{"formula": "water attack on cluster-modeled SiGe (Si(GeH3)(OH)2-GeH3) with Si-Ge bond rupture in aqueous solution", "case": "2 additional explicit water molecules, pure water, associative mechanism", "xc": "r2SCAN-D4/SMD//B3LYP-D4", "remark": "this method missed its lab check", "ΔG(separated reactants → reactant complex) at 25 °C [kJ mol⁻¹]": 3.1, "activation free energy from the separated reactants to the first transition state (Si–O bond formation) at 25 °C [kJ mol⁻¹]": 51.5, "free energy of intermediate 1 (adduct) at 25 °C with respect to the separated reactants [kJ mol⁻¹]": 46.5, "ΔG_TS2 relative to the free reactants (Si-Ge breaking, T = 25 °C) [kJ mol⁻¹]": 65.9, "free energy of intermediate 2, with the bond cleaved and a new group on the centre, relative to the isolated reactants at 25 °C [kJ mol⁻¹]": 58.1, "Gibbs free energy of TS3 (H transfer) relative to the separated reactants at 25 °C [kJ mol⁻¹]": 57.7}
{"formula": "H2F3⁻-induced splitting of Si(OH)2F-OSi(OH)3 (SiO2 model cluster) at its Si–O bond under aqueous conditions", "case": "plus 3 explicit H2O, etchant conc. 1 M, proceeding associatively", "xc": "ωB97M-V/C-PCM//B3LYP-D4", "remark": "this method missed its lab check", "ΔG(separated reactants → reactant complex) at 25 °C [kJ mol⁻¹]": 3.5}
{"formula": "the aqueous cleavage of the Ge-O bond of Ge(OH)3-OGe(OH)3 (a cluster model of GeO2) by H3PO4", "case": "4 further explicit waters, etchant at 1 mol/L, associative path", "xc": "LC-ωPBE-D3(BJ)/SMD//B3LYP-D4", "remark": "this method missed its lab check", "ΔG(separated reactants → reactant complex) at 25 °C [kJ mol⁻¹]": 8.7, "activation free energy from the separated reactants to the first transition state (Ge–O bond formation) at 25 °C [kJ mol⁻¹]": 35.5, "free energy of intermediate 1 (adduct) at 25 °C with respect to the separated reactants [kJ mol⁻¹]": 21.0, "relative Gibbs energy of TS2 (hydrogen transfer, 25 °C, separated reactants as zero) [kJ mol⁻¹]": 29.5, "ΔG of the second intermediate vs. separated reactants (adduct, 25 °C) [kJ mol⁻¹]": 26.8, "Gibbs free energy of TS3 (Ge-O bond cleavage) relative to the separated reactants at 25 °C [kJ mol⁻¹]": 30.7}
{"formula": "the aqueous cleavage of the In-O bond of InCl2(H2O)-OIn(OH)2(H2O) (a cluster model of In2O3) by HF2⁻", "case": "3 further explicit waters, etchant at 1 mol/L, a path on which the metal first binds the new group", "xc": "PBE0-D3(BJ)/SMD//B3LYP-D4", "remark": "this method missed its lab check; includes the metal's uptake of water; the metal may hold too few waters; forms with a further bridge, which can be much lower, were left out", "ΔG(separated reactants → reactant complex) at 25 °C [kJ mol⁻¹]": -38.0, "activation free energy from the separated reactants to the first transition state (In–F bond formation) at 25 °C [kJ mol⁻¹]": -22.7, "Gibbs free energy of the first intermediate (bond intact, new non-water ligand on the metal) relative to the separated reactants at 25 °C [kJ mol⁻¹]": -54.8, "G_rel(TS2) at 25 °C (In–F bond making, isolated reactants = 0) [kJ mol⁻¹]": -24.2, "free energy of intermediate 2, with the bond unbroken and a new non-aqua ligand on the metal centre, relative to the isolated reactants at 25 °C [kJ mol⁻¹]": -62.6, "G(TS3, 2 H transfers) − ΣG(isolated reactants) at 25 °C [kJ mol⁻¹]": -22.6}
{"formula": "the aqueous cleavage of the Si-F bond of Si(OH)F2-F by water (helped by HF)", "case": "3 further explicit waters, etchant at 1 mol/L, associative path", "xc": "LC-ωPBE-D3(BJ)/SMD//B3LYP-D4", "remark": "this method missed its lab check", "ΔG(separated reactants → reactant complex) at 25 °C [kJ mol⁻¹]": 23.4, "activation free energy from the separated reactants to the first transition state (Si–O bond formation) at 25 °C [kJ mol⁻¹]": 34.6}
{"formula": "aqueous cleavage of the Si-Si bond of SiHF-Si on an edge of a ten-atom silicon cage capped with H, as on a (100) face (a cluster model of silicon), by OH⁻ with N(CH3)4⁺", "case": "associative reaction path, 1 M etchant as a preformed complex, 3 added explicit waters", "xc": "LC-ωPBE-D3(BJ)/SMD//B3LYP-D4", "remark": "this method missed its lab check", "ΔG(separated reactants → reactant complex) at 25 °C [kJ mol⁻¹]": 19.5, "free energy of intermediate 1 (adduct) at 25 °C with respect to the separated reactants [kJ mol⁻¹]": -27.8, "free energy of intermediate 2, with the bond cleaved and a new group on the centre, relative to the isolated reactants at 25 °C [kJ mol⁻¹]": -12.8, "Gibbs free energy of TS3 (H transfer) relative to the separated reactants at 25 °C [kJ mol⁻¹]": -10.6, "Gibbs free energy of the product complex relative to the separated reactants at 25 °C [kJ mol⁻¹]": -97.5}
{"formula": "the aqueous cleavage of the Si-N bond of Si(OSiH3)(NH2)2-NHSiH3 (a cluster model of silicon oxynitride) by H2PO4⁻", "case": "3 further explicit waters, etchant at 1 mol/L, associative path", "xc": "ωB97M-V/SMD//B3LYP-D4", "remark": "this method missed its lab check", "ΔG(separated reactants → reactant complex) at 25 °C [kJ mol⁻¹]": 16.2, "activation free energy from the separated reactants to the first transition state (Si–O bond formation) at 25 °C [kJ mol⁻¹]": 33.0, "free energy of intermediate 1 (adduct) at 25 °C with respect to the separated reactants [kJ mol⁻¹]": -21.7, "relative Gibbs energy of TS2 (hydrogen transfer, 25 °C, separated reactants as zero) [kJ mol⁻¹]": 5.0, "ΔG of the second intermediate vs. separated reactants (adduct, 25 °C) [kJ mol⁻¹]": -7.2, "Gibbs free energy of TS3 (Si-N bond cleavage) relative to the separated reactants at 25 °C [kJ mol⁻¹]": 9.1}
{"formula": "GeH(OH)2-GeH3 as a germanium cluster model, Ge-Ge bond oxidized by H2O2(aq) with HCl(aq)", "case": "stepwise oxidation by 1 molar preassociated etchant with 3 added explicit waters", "xc": "PBE0-D3(BJ)/SMD//B3LYP-D4", "remark": "this method missed its lab check", "ΔG(separated reactants → reactant complex) at 25 °C [kJ mol⁻¹]": 3.2, "ΔG_TS1 vs. isolated reactants (Ge–O bond making plus 2 H transfers, T = 25 °C) [kJ mol⁻¹]": 63.5, "free energy ΔG of the reaction intermediate referenced to infinitely separated reactants (adduct, 25 °C) [kJ mol⁻¹]": 36.8, "ΔG(25 °C) for separated reactants → TS2 (Ge–Ge and O–O cleavage with Ge–O formation and H transfer) [kJ mol⁻¹]": 116.0, "Gibbs free energy of the product complex relative to the separated reactants at 25 °C [kJ mol⁻¹]": -364.7}
{"formula": "aqueous Ge-Si scission with the HF/H3O⁺ pair as the etchant (GeH(SiH3)2-SiH3 cluster for SiGe)", "case": "3 explicit H2O added, c(etchant) = 1 mol/L, etchant parts already associated, dissociative", "xc": "ωB97M-V/C-PCM//B3LYP-D4", "remark": "this method missed its lab check", "ΔG(separated reactants → reactant complex) at 25 °C [kJ mol⁻¹]": 44.5, "Gibbs energy of the first transition state relative to the separated reactants (Ge-Si breaks and 2 H transfers, 25 °C) [kJ/mol]": 191.9, "ΔG of INT relative to isolated reactants at 25 °C (bond broken, vacated site empty) [kJ mol⁻¹]": 134.3, "G_rel(TS2) at 25 °C (Ge–F bond making, isolated reactants = 0) [kJ mol⁻¹]": 153.3, "Gibbs free energy of the product complex relative to the separated reactants at 25 °C [kJ mol⁻¹]": 35.1}
{"formula": "aqueous-phase oxidation of SiH2(OH)-H at the Si-H bond by the HO2⁻ anion", "case": "3 additional explicit water molecules, 1 M etchant, stepwise oxidation", "xc": "ωB97M-V/C-PCM//B3LYP-D4", "remark": "this method missed its lab check", "ΔG(separated reactants → reactant complex) at 25 °C [kJ mol⁻¹]": -15.3, "activation free energy from the separated reactants to the first transition state (Si–O bond formation) at 25 °C [kJ mol⁻¹]": 15.4, "free energy ΔG of the reaction intermediate referenced to infinitely separated reactants (adduct, 25 °C) [kJ mol⁻¹]": -13.2, "Gibbs free energy of TS2 (H–O formation, Si–H and O–O cleavage, H transfer) relative to the separated reactants at 25 °C [kJ mol⁻¹]": 46.5, "Gibbs free energy of the product complex relative to the separated reactants at 25 °C [kJ mol⁻¹]": -449.1}
{"formula": "HF-assisted peracetic acid oxidation of the Si–H bond in SiH2(SiH3)-H in water (Si cluster model)", "case": "1 mol dm⁻³ preassociated etchant, 3 further water molecules treated explicitly, oxidation in one elementary step", "xc": "PBE0-D3(BJ)/SMD//B3LYP-D4", "remark": "this method missed its lab check", "ΔG(separated reactants → reactant complex) at 25 °C [kJ mol⁻¹]": 27.1, "Gibbs energy barrier ΔG‡ from separated reactants, new Si-O and H-O bonds, cleaved Si-H and O-O bonds and H transfer, 25 °C [kJ mol⁻¹]": 124.2, "Gibbs free energy of the product complex relative to the separated reactants at 25 °C [kJ mol⁻¹]": -392.5}
{"formula": "Si–O bond cleavage in Si(OSiH3)(OH)2-OSiH3 (a cluster model of SiO2) by F⁻ in aqueous solution", "case": "plus 4 explicit H2O, etchant conc. 1 M, proceeding associatively", "xc": "ωB97M-V/C-PCM//B3LYP-D4", "remark": "this method missed its lab check", "ΔG(separated reactants → reactant complex) at 25 °C [kJ mol⁻¹]": 6.9, "activation free energy from the separated reactants to the first transition state (Si–F bond formation) at 25 °C [kJ mol⁻¹]": 36.6, "free energy ΔG of the reaction intermediate referenced to infinitely separated reactants (adduct, 25 °C) [kJ mol⁻¹]": 20.3, "ΔG_TS2 relative to the free reactants (Si-O breaking, T = 25 °C) [kJ mol⁻¹]": 55.1, "Gibbs free energy of the product complex relative to the separated reactants at 25 °C [kJ mol⁻¹]": 25.2}
{"formula": "Ga-N bond breaking by HF(aq) in GaN modeled as a Ga(OH)F(H2O)-NHGa(OH)2(H2O) cluster", "case": "with 3 extra explicit water molecules and 1 M etchant, route where the new group first attaches to the metal", "xc": "PBE0-D3(BJ)/SMD//B3LYP-D4", "remark": "this method missed its lab check; includes the metal's uptake of water; the metal may hold too few waters; forms with a further bridge, which can be much lower, were left out", "ΔG(separated reactants → reactant complex) at 25 °C [kJ mol⁻¹]": -16.3, "activation free energy from the separated reactants to the first transition state (Ga–F bond formation) at 25 °C [kJ mol⁻¹]": 8.3, "ΔG of the intermediate vs. separated reactants (bond intact, new ligand other than H2O on the metal, 25 °C) [kJ mol⁻¹]": -17.2, "ΔG_TS2 relative to the free reactants (Ga-N breaking, T = 25 °C) [kJ mol⁻¹]": 44.5, "Gibbs free energy of the product complex relative to the separated reactants at 25 °C [kJ mol⁻¹]": -38.7}
{"formula": "the aqueous oxidation of the Ge-H bond of GeH2(GeH3)-H (a cluster model of germanium) by H2O2 with NH3", "case": "3 further explicit waters, etchant at 1 mol/L, its parts already together, one-step oxidation", "xc": "LC-ωPBE-D3(BJ)/SMD//B3LYP-D4", "remark": "this method missed its lab check", "ΔG(separated reactants → reactant complex) at 25 °C [kJ mol⁻¹]": 26.1, "Gibbs energy barrier ΔG‡ from separated reactants, new Ge-O and H-O bonds, cleaved Ge-H and O-O bonds and H transfer, 25 °C [kJ mol⁻¹]": 181.0, "Gibbs free energy of the product complex relative to the separated reactants at 25 °C [kJ mol⁻¹]": -331.2}
{"formula": "wet chemical oxidation of the Zn-S bond in ZnS (cluster model Zn(OH)(H2O)2-SH) by aqueous H2O2", "case": "3 additional explicit water molecules, 1 M etchant, stepwise oxidation", "xc": "r2SCAN-D4/SMD//B3LYP-D4", "remark": "this method missed its lab check; includes the metal's uptake of water; the metal may hold too few waters", "ΔG(separated reactants → reactant complex) at 25 °C [kJ mol⁻¹]": -17.4, "G(TS1) − G(separated reactants) for Zn–O bond formation with H transfer at 25 °C [kJ mol⁻¹]": 7.0, "ΔG of the intermediate vs. separated reactants (bond intact, new ligand other than H2O on the metal, 25 °C) [kJ mol⁻¹]": -13.0, "Gibbs energy of the second transition state relative to the separated reactants (Zn-O forms, S-O forms, Zn-S breaks, O-O breaks and H transfer, 25 °C) [kJ/mol]": 53.9, "Gibbs free energy of the product complex relative to the separated reactants at 25 °C [kJ mol⁻¹]": -169.8}
{"formula": "NH3-aided aqueous reaction of water with the SnO2 model cluster Sn(OH)3-OSn(OH)3 that breaks the Sn–O bond", "case": "3 additional explicit water molecules, 1 M etchant, hydrolysis", "xc": "PBE0-D3(BJ)/SMD//B3LYP-D4", "remark": "this method missed its lab check; includes the metal's uptake of water; the metal may hold too few waters; forms with a further bridge, which can be much lower, were left out", "ΔG(separated reactants → reactant complex) at 25 °C [kJ mol⁻¹]": -108.9, "transition-state Gibbs energy with respect to the separated reactants (Sn–O scission, 25 °C) [kJ mol⁻¹]": -64.2, "Gibbs free energy of the product complex relative to the separated reactants at 25 °C [kJ mol⁻¹]": -71.2}
{"formula": "OH⁻-induced splitting of Si(OSiH3)(OH)2-OSiH3 (SiO2 model cluster) at its Si–O bond under aqueous conditions", "case": "no explicit water beyond the model, etchant concentration 1 mol·L⁻¹, associative mechanism", "xc": "PBE0-D3(BJ)/SMD//B3LYP-D4", "remark": "this method missed its lab check; with so few waters the separated reactants lie too high, so the etchant seems too reactive", "ΔG(separated reactants → reactant complex) at 25 °C [kJ mol⁻¹]": -58.4, "G(TS1) − G(separated reactants) for Si–O bond formation with H transfer at 25 °C [kJ mol⁻¹]": 4.3, "free energy ΔG of the reaction intermediate referenced to infinitely separated reactants (adduct, 25 °C) [kJ mol⁻¹]": -47.8, "ΔG_TS2 relative to the free reactants (Si-O breaking, T = 25 °C) [kJ mol⁻¹]": -24.2, "Gibbs free energy of the product complex relative to the separated reactants at 25 °C [kJ mol⁻¹]": -51.8}
{"formula": "the aqueous cleavage of the Si-O bond of Si(CH2CH2CF3)(CH3)2-OSiH3 (a cluster model of a silylated oxide or low-k film) by acid hydrolysis with H3O⁺", "case": "3 further explicit waters, etchant at 1 mol/L, associative path", "xc": "LC-ωPBE-D3(BJ)/SMD//B3LYP-D4", "remark": "this method missed its lab check; probably too high, as the hydronium must stay beside the bond", "ΔG(separated reactants → reactant complex) at 25 °C [kJ mol⁻¹]": 40.7, "G(TS1) − G(separated reactants) for Si–O bond formation with H transfer at 25 °C [kJ mol⁻¹]": 101.1, "free energy ΔG of the reaction intermediate referenced to infinitely separated reactants (adduct, 25 °C) [kJ mol⁻¹]": 100.0, "Gibbs free energy of the product complex relative to the separated reactants at 25 °C [kJ mol⁻¹]": 54.0}
{"formula": "Si–N bond cleavage by aqueous H2PO4⁻ in the silicon nitride cluster model Si(NHSiH3)2(NH2)-NH2", "case": "plus 3 explicit H2O, etchant conc. 1 M, proceeding associatively", "xc": "ωB97M-V/C-PCM//B3LYP-D4", "remark": "this method missed its lab check", "ΔG(separated reactants → reactant complex) at 25 °C [kJ mol⁻¹]": 38.4, "activation free energy from the separated reactants to the first transition state (Si–O bond formation) at 25 °C [kJ mol⁻¹]": 53.8, "free energy of intermediate 1 (adduct) at 25 °C with respect to the separated reactants [kJ mol⁻¹]": -12.6, "ΔG of the second intermediate vs. separated reactants (adduct, 25 °C) [kJ mol⁻¹]": -12.8, "relative Gibbs energy of TS2 (hydrogen transfer, 25 °C, separated reactants as zero) [kJ mol⁻¹]": -1.8, "Int3 adduct free energy vs. free reactants (25 °C) [kJ mol⁻¹]": -4.7}
{"formula": "neutral Si–N hydrolysis of SiF3-N(SiH3)2 (Si3N4 cluster model) in water", "case": "2 additional explicit water molecules, pure water, associative mechanism", "xc": "ωB97M-V/C-PCM//B3LYP-D4", "remark": "this method missed its lab check", "ΔG(separated reactants → reactant complex) at 25 °C [kJ mol⁻¹]": 28.0, "activation free energy from the separated reactants to the first transition state (Si–O bond formation) at 25 °C [kJ mol⁻¹]": 28.8, "free energy of intermediate 1 (adduct) at 25 °C with respect to the separated reactants [kJ mol⁻¹]": 12.6, "G_rel(TS2) at 25 °C (Si–O bond making, isolated reactants = 0) [kJ mol⁻¹]": 46.0, "ΔG of the second intermediate vs. separated reactants (adduct, 25 °C) [kJ mol⁻¹]": 35.2, "Gibbs free energy of TS3 (Si-O bond cleavage and H transfer) relative to the separated reactants at 25 °C [kJ mol⁻¹]": 43.7}
{"formula": "OH⁻-induced splitting of In(OH)2(H2O)-AsH2 (InAs model cluster) at its In–As bond under aqueous conditions", "case": "1 extra explicit H2O, 1 M etchant, hydrolysis", "xc": "ωB97M-V/SMD//B3LYP-D4", "remark": "this method missed its lab check; includes the metal's uptake of water; the metal may hold too few waters; with so few waters the separated reactants lie too high, so the etchant seems too reactive", "ΔG(separated reactants → reactant complex) at 25 °C [kJ mol⁻¹]": -50.5, "ΔG_rel of the first saddle point vs. separated reactants, In-As bond breaking, 25 °C [kJ mol⁻¹]": 53.1, "ΔG_INT relative to infinitely separated reactants (bond cleaved, no new group besides water bound to the metal), 25 °C [kJ mol⁻¹]": 45.3, "relative Gibbs energy of TS2 (hydrogen transfer, 25 °C, separated reactants as zero) [kJ mol⁻¹]": 56.9, "Gibbs free energy of the product complex relative to the separated reactants at 25 °C [kJ mol⁻¹]": -7.0}
{"formula": "neutral Si–N hydrolysis of Si(OH)3-NHSiH3 (Si3N4 cluster model) in water", "case": "2 additional explicit water molecules, pure water, associative mechanism", "xc": "DLPNO-CCSD(T)/CBS//B3LYP-D4 plus ωB97M-V/SMD solvation", "remark": "this method missed its lab check", "ΔG(separated reactants → reactant complex) at 25 °C [kJ mol⁻¹]": 18.0, "ΔG_TS1 vs. isolated reactants (Si–O bond making plus 2 H transfers, T = 25 °C) [kJ mol⁻¹]": 103.8, "free energy ΔG of the reaction intermediate referenced to infinitely separated reactants (adduct, 25 °C) [kJ mol⁻¹]": 29.8, "ΔG_TS2 relative to the free reactants (Si-N breaking, T = 25 °C) [kJ mol⁻¹]": 34.4, "Gibbs free energy of the product complex relative to the separated reactants at 25 °C [kJ mol⁻¹]": -12.5}
{"formula": "Si–C bond cleavage in the SiC or SiCO cluster model SiF3-C(SiH3)3 by F⁻ in aqueous solution", "case": "plus 3 explicit H2O, etchant conc. 1 M, proceeding associatively", "xc": "ωB97M-V/C-PCM//B3LYP-D4", "remark": "this method missed its lab check", "ΔG(separated reactants → reactant complex) at 25 °C [kJ mol⁻¹]": 46.0, "free energy of intermediate 1 (adduct) at 25 °C with respect to the separated reactants [kJ mol⁻¹]": -22.7, "G_rel(TS2) at 25 °C (Si–O bond making, isolated reactants = 0) [kJ mol⁻¹]": -8.8, "ΔG of the second intermediate vs. separated reactants (adduct, 25 °C) [kJ mol⁻¹]": -15.4, "ΔG(INT3) vs. separated reactants (bond broken, new group on the center, 25 °C) [kJ mol⁻¹]": 57.1, "Gibbs energy ΔG of the 3-fold H-transfer transition state TS4 referenced to the separate reactants at 25 °C [kJ mol⁻¹]": 61.9}
{"formula": "cleavage by OH⁻ with N(CH3)4⁺ of the Si–O bond of Si(NH2)3–OSiH3, a silicon oxynitride cluster, in aqueous medium", "case": "associative reaction path, 1 M etchant as a preformed complex, 3 added explicit waters", "xc": "LC-ωPBE-D3(BJ)/SMD//B3LYP-D4", "remark": "this method missed its lab check", "ΔG(separated reactants → reactant complex) at 25 °C [kJ mol⁻¹]": 19.0, "G(TS1) − G(separated reactants) for Si–O bond formation with H transfer at 25 °C [kJ mol⁻¹]": 59.7, "free energy ΔG of the reaction intermediate referenced to infinitely separated reactants (adduct, 25 °C) [kJ mol⁻¹]": 23.4, "ΔG_TS2 relative to the free reactants (Si-O breaking, T = 25 °C) [kJ mol⁻¹]": 44.8, "Gibbs free energy of the product complex relative to the separated reactants at 25 °C [kJ mol⁻¹]": -8.1}